Calculated properties

[r²SCAN+U] Fe2P5O15 (Pc, monoclinic): elastic constant (C46) = 15.5 GPa
[r²SCAN] Mg3PtAu (Fmmm): resistivity times mean free path along worst axis = 14.2 ×10⁻¹⁶ Ω m²
[r²SCAN+U] stibivanite (VSb2O5) (C2/c, monoclinic): field gradient Vzz (V) = 6.78 ×10²¹ V/m², field gradient's asymmetry (V) = 0.22, quadrupole coupling size (V) = 8.52 MHz, highest NQR line (V) = 1.82 MHz, field gradient Vzz (Sb) = -37.2 ×10²¹ V/m², field gradient's asymmetry (Sb) = 0.25
[r²SCAN+rVV10 shifted to the HSE06 gap] Li(XeF2)3(AsF6) (P2_1, monoclinic): onset of direct absorption at 1 per μm = 5.03 eV, computed onset above band gap = 0.08 eV, onset of direct absorption at 10 per μm = 5.62 eV, direct absorption at 589 nm = 0.00 per μm, efficiency of an ideal solar cell 0.5 μm thick by direct absorption = 0.0 %
[r²SCAN+U] RaCo2(PO4)2·H2O (C2, monoclinic): field gradient Vzz (Ra) = 12.1 ×10²¹ V/m², field gradient's asymmetry (Ra) = 0.85, field gradient Vzz (Co) = -7.70 ×10²¹ V/m², field gradient's asymmetry (Co) = 0.26, quadrupole coupling size (Co) = 78.2 MHz, highest NQR line (Co) = 16.6 MHz
[HSE06] Cr2P3TeO12 (Cc, monoclinic): sizes of the largest moments within atomic spheres (Cr) = 2.40 μB, sizes of the largest moments within atomic spheres (Te) = 0.20 μB
[r²SCAN] Zr4Ni2In5 (P2/m, monoclinic): electrons per atom (filled shells, In 5p) = 2.2, band centre from the Fermi level (filled shells, In 5p) = -2.94 eV
[r²SCAN] Mg2MnGa3 (Cmcm, orthorhombic): log moment slope with log volume = 1.20, hydrostatic bulk modulus = 62.4 GPa
[r²SCAN] LaTa4N6 (Cmcm, orthorhombic): electrons per atom (filled shells, La 5d) = 1.4, band centre from the Fermi level (filled shells, La 5d) = -4.71 eV, electrons per atom (filled shells, La 4f) = 0.3, band centre from the Fermi level (filled shells, La 4f) = -3.17 eV, electrons per atom (filled shells, Ta 5d) = 3.1, band centre from the Fermi level (filled shells, Ta 5d) = -4.63 eV
[r²SCAN] Ca2CuO2F2 (I4/mmm): electron effective mass = 0.86 electron masses
[r²SCAN] V2PdPt9 (P4/mmm, tetragonal): resistivity times mean free path along worst axis = 25.5 ×10⁻¹⁶ Ω m²
[r²SCAN] ScZr4As5 (Immm, orthorhombic): mean interband ε2 from 800 to 2500 nm = 15
[r²SCAN+rVV10] C24H36F3NO2 (P1, triclinic): nearest neighbours (H–O) = 0.97 Å, nearest neighbours (C–H) = 1.08 Å, nearest neighbours (C–F) = 1.35 Å, nearest neighbours (C–C) = 1.39 Å, nearest neighbours (C–O) = 1.42 Å, nearest neighbours (C–N) = 1.44 Å
[r²SCAN+U] SrYCoO4 (Aem2): field gradient Vzz (Co) = 1.03 ×10²¹ V/m², field gradient's asymmetry (Co) = 0.17, quadrupole coupling size (Co) = 10.5 MHz, highest NQR line (Co) = 2.24 MHz
[r²SCAN] Pd5AuAl6 (Cmmm): unscreened plasma energy of free electrons = 7.72 eV, least unscreened plasma energy over polarisations = 7.53 eV, lowest plasmon = 17.89 eV, plasmonic quality −ε1/ε2 at 633 nm = 1.5, sunlight absorbed by an opaque piece = 28 %, daylight through a 10 nm film = 55 %
[r²SCAN+rVV10] BaCeSe4 (C2/m, monoclinic): mean Bader charge (Ba) = 1.44 e, mean Bader charge (Ce) = 1.83 e, mean Bader charge (Se) = -0.82 e